isolated W adatom on Ru(0001) covered with 0.25 ML of Cl by r2SCAN+rVV10 (remark: the adatom is metastable, as it's lower once it enters or rearranges the surface; the slab's magnetism may be an artefact; the added element's arrangement is assumed) => nearest-neighbor Ru distance at the lowest-energy site 2.29 Å, adsorption height at the most stable site, measured from the clean surface's topmost atom -0.08 Å, Bader charge q in the most favorable site 1.16 e, magnitude of the adatom's Hirshfeld magnetic moment (spin only) at the lowest-energy site 0.00 μ_B